Computed values

- Al1 C1 Cr1 Ta1(10-10) surface (space group P63mc), slab thickness = 12.9 Å: PET-OMat-S (machine-learned potential) γ_surf 2.61 J m⁻²
- RhPt3In (space group Cmcm), (001) surface, 3.9 Å film: r2SCAN+D3(BJ)-ATM γ_surf 2.06 J m⁻²
- O2 Sc2 Sn1(100) surface (space group I4/mmm), slab thickness = 5.3 Å: GGA-PBEsol γ_surf 1.03 J m⁻²
- Ge6 Mo1 Zr2(001) surface (space group C222), slab thickness = 20.6 Å: PET-OMAD-S (machine-learned potential) γ_surf 1.51 J m⁻²
- Co1 Ge4 La2 Pt1(010) surface (space group Amm2), slab thickness = 4.3 Å: HSE06 (remark: doubtful: it includes the strain energy of another functional's geometry) γ_surf 1.25 J m⁻²
- KPdH (space group Cmcm), (100) surface, 5.4 Å film: r2SCAN+SOC (remark: doubtful: it includes the strain energy of another functional's geometry) γ_surf 0.31 J m⁻²
- Co3 Ga1 Ti2(10-10) surface (space group P-3m1), slab thickness = 10.6 Å: GGA-PBEsol γ_surf 2.51 J m⁻²
- Bi2 La1 Sb2(110) surface (space group Cmcm), slab thickness = 8.8 Å: optPBE-vdW (remark: doubtful: it includes the strain energy of another functional's geometry) γ_surf 0.57 J m⁻²
- Ge1 La5 Sn2(010) surface (space group Pbam), slab thickness = 12.7 Å: PET-OMat-S (machine-learned potential) γ_surf 0.79 J m⁻²
- Al1 Ba2 Zn2(010) surface (space group C2/m), slab thickness = 7.4 Å: r2SCAN+SOC (remark: doubtful: it includes the strain energy of another functional's geometry) γ_surf 0.50 J m⁻²
- ordered Cd0.8Hg0.2S0.8Se0.2(010) surface (space group Imm2), slab thickness = 4.2 Å: HSE06 γ_surf 0.27 J m⁻²
- Au1 Ru1 Ti2(110) surface (space group P4/mmm), slab thickness = 10.7 Å: GGA-PBEsol γ_surf 1.93 J m⁻²
- O4 Sb1 Tl1(100) surface (space group Cmmm), slab thickness = 10.3 Å: AM05 (remark: doubtful: it includes the strain energy of another functional's geometry) γ_surf 1.46 J m⁻²
- Be1 Mg1 Se2(010) surface (space group Cm), slab thickness = 7.7 Å: GGA-PBEsol γ_surf 0.45 J m⁻²
- ordered CdS0.2Se0.6Te0.2(11-20) surface (space group R3m), slab thickness = 6.5 Å: PBEsol+D3 (remark: doubtful: it includes the strain energy of another functional's geometry) γ_surf 0.54 J m⁻²
- Y6AuSe5 (space group C2/m), (010) surface, 18.2 Å film: vdW-DF-C09 (remark: doubtful: it includes the strain energy of another functional's geometry) γ_surf 1.21 J m⁻²
- Sr2Pt2In (space group C2/c), (100) surface, 14.9 Å film: r2SCAN+D3(BJ)-ATM (remark: doubtful: it includes the strain energy of another functional's geometry) γ_surf 1.01 J m⁻²
- Ga2 Ir3 Zn1(110) surface (space group P4/mmm), slab thickness = 4.3 Å: TM (remark: doubtful: it includes the strain energy of another functional's geometry) γ_surf 2.35 J m⁻²
- Br5 Cl1 Cs2 Ir1(100) surface (space group I4mm), slab thickness = 3.7 Å: BEEF-vdW (remark: doubtful: it includes the strain energy of another functional's geometry) γ_surf 0.17 J m⁻²
- Ba2 I2 Mg1 S2(100) surface (space group I4/mmm), slab thickness = 9.9 Å: WC (remark: doubtful: it includes the strain energy of another functional's geometry) γ_surf 0.48 J m⁻²
- Cs1 Rb1 Sb1 Tl1(100) surface (space group Imm2), slab thickness = 9.2 Å: PET-OMat-S (machine-learned potential) γ_surf 0.14 J m⁻²
- Au1 Cu1 F6(11-20) surface (space group R-3), slab thickness = 10.6 Å: LAK (remark: doubtful: it includes the strain energy of another functional's geometry) γ_surf 0.44 J m⁻²
- Ir1 Ni4 Sc5(110) surface (space group P4/mmm), slab thickness = 6.6 Å: r²SCAN γ_surf 1.58 J m⁻²
- Co2 Ga5 La1(100) surface (space group Immm), slab thickness = 6.0 Å: HSE06 (remark: doubtful: it includes the strain energy of another functional's geometry) γ_surf 1.40 J m⁻²